DD-PBE0 on HSE06 geometries gives O on N's site next to S on N's site in wurtzite AlN (P63mc) (charge +1, spin 1/2, about C1 symmetry, nucleus: Al with 3 N at 1.88 to 1.91 Å and 1 O at 2.04 Å, 2.69 Å from the atom with the most spin) (remark: this charge is never the stable one; the isotropic part lacks core polarization) a ²⁷Al isotropic hyperfine coupling constant of 116 MHz and an axial part b of the aluminum-27 hyperfine interaction (A∥ = A_iso + 2b) of 16.3 MHz. r2SCAN+rVV10//rev-vdW-DF2 predicts that TiF₄ adsorbed on the Al-terminated (110) face of Al₃Ti after preadsorption of 3.6 CH₃CH(CH₂)CH₃ species per nm² (slab cell with a surface area of 1.4 nm²) (remark: the same calculation in rev-vdW-DF2 missed its lab check on clean surfaces) has an adsorption energy (negative values indicate binding) of -1.93 eV and a shift in adsorption energy vs. the clean surface (positive if weaker) of 0.76 eV.